Computed values

* (0001)-oriented Pd<sub>2</sub>Cu surface (No. 164): RPBE (remark: on (0001), next to Pd) barrier to splitting gaseous O2 in RPBE 0.89 eV, transition-state energy for splitting O2 in RPBE 0.89 eV, energy of O2's fragments side by side in RPBE -0.73 eV
* (0001)-oriented CoPdPt surface (No. 166): RPBE (remark: on the Pd side of (0001), next to Pd) barrier to splitting gaseous O2 in RPBE 0.58 eV, barrier to splitting adsorbed O2 in RPBE 0.84 eV, transition-state energy for splitting O2 in RPBE 0.58 eV, energy of O2's fragments side by side in RPBE -1.06 eV
* Cu3AsTe3Se (R3m), (0001) surface: RPBE (remark: on the Cu3As side of (0001), next to As and Cu) barrier to splitting gaseous O2 in RPBE 0.64 eV
* (001)-oriented CsRbAg<sub>2</sub>PdTe<sub>3</sub> surface (No. 11): RPBE (remark: on (001), next to Rb and Te) barrier to splitting gaseous O2 in RPBE 0.36 eV, barrier to splitting adsorbed O2 in RPBE 0.59 eV, transition-state energy for splitting O2 in RPBE 0.36 eV